r²SCAN gives PtGa2Al8 (C2/m, No. 12) a ratio of absorption cross-section to particle volume for a small sphere suspended in water at wavelengths of 400 to 700 nm of 7.0 μm²/μm³ and a ratio of absorption cross-section to particle volume for a small sphere suspended in water at wavelengths of 700 to 1350 nm of 2.1 μm²/μm³.
r²SCAN predicts that Ag3GeF6 (Pnnm, No. 58) has a ratio of absorption cross-section to particle volume for a small sphere suspended in water at wavelengths of 400 to 700 nm of 8.6 μm²/μm³ and a ratio of absorption cross-section to particle volume for a small sphere suspended in water at wavelengths of 700 to 1350 nm of 8.4 μm²/μm³.
r²SCAN predicts that Sc5Ru4Pt (P4/mmm, No. 123) has a ratio of absorption cross-section to particle volume for a small sphere suspended in water at wavelengths of 400 to 700 nm of 16 μm²/μm³ and a ratio of absorption cross-section to particle volume for a small sphere suspended in water at wavelengths of 700 to 1350 nm of 8.3 μm²/μm³.
r²SCAN predicts that Ca3RhIn3Sn2 (P-62m, No. 189) has a ratio of absorption cross-section to particle volume for a small sphere suspended in water at wavelengths of 400 to 700 nm of 17 μm²/μm³ and a ratio of absorption cross-section to particle volume for a small sphere suspended in water at wavelengths of 700 to 1350 nm of 5.1 μm²/μm³.